With r2SCAN ΔSCF on r2SCAN+rVV10 geometries, we obtain for a surface Ti atom (bonded to 6 O; 1.5 Å below the adsorbate-free surface's top heavy atom) beside the adsorbed product of the step O-H* + TiCl4 → O-TiCl3* + HCl on hydroxylated anatase TiO2(001), with 4.7 terminal OH per nm² (coverage 0.78 per nm²) (remark: its lab check passed, but had no case like this; the real surface's full reconstruction is left out; the product may have lower forms; less sure for a transition metal in a compound) an initial-state component of the Ti 2p3/2 binding energy shift with respect to the substrate line of -0.21 eV.